We ran DFT (PBEsol) on Co₂ZrTi₂Ge₄ (C2/m, #12) and found that its mean atomic volume is 14.8 Å^3/atom.

When a Ta₂WMn(110) slab (Fm3̄m, #225) (11.1 Å thick) is calculated with PET-OMat-S (machine-learned potential), the surface energy γ is 2.70 J m-2.

When the (101) surface of anatase (TiO₂) (3.5 Å thick) is calculated with r2SCAN+D3(BJ)-ATM, the surface energy γ is 0.68 J m-2. Experimentally, TiO2 (anatase, I41/amd) has a mean surface energy of 0.74 J/m² (anhydrous surface).

When Ca₂Mg₃La (P4/mmm, #123) is calculated with DFT (r2SCAN), the formation energy per atom is -0.09 eV atom⁻¹.